Formula & Case & Functional & Nuclear quadrupole coupling constant (NQCC) of gallium-69 [MHz] & η$_{EFG}$ & Spin-up minus spin-down electron count in the atom's Voronoi cell [electrons] & l = 0 projected spin population in the atom's PAW sphere [electrons] & Site-projected net spin of p character (PAW sphere) [electrons] & d-projected spin magnetization within the atom's PAW sphere [electrons] \\
\hline
gallium nitride (GaN) & Li$_{\mathrm{Ga}}$-Al$_{\mathrm{Ga}}$ associate, charge 0, spin 1, about C1 symmetry, nucleus: Ga with 4 N at 1.93 to 1.95 Å, 1.95 Å from the atom with the most spin, the higher in isotropic coupling's size of 2 such & DFT-HSE06 & 13.2 & 0.52 & -0.006 & -0.006 & -0.010 & 0.009 \\